{"compound": "InGaZnO4 with an amorphous structure", "system": "Zn atom (bonded to 3 O; to 4 O without the defect; 1.90 Å from the defect) at an O vacancy (charge 0; the missing O was bonded to 1 In, 1 Ga and 1 Zn; nearest metals In at 1.8 Å, Zn at 1.9 Å, Ga at 2.3 Å, In at 2.9 Å and In at 3.5 Å)", "method": "HSE06 on r2SCAN geometries", "remark": "such values missed their lab check; a learned potential made the glass", "QCC C_Q for Zn-67 [MHz]": 26.9}